DFT results

At the r²SCAN level, a (100)-oriented cubic CoF6Zr surface shows a surface energy of 0.37 J/m2.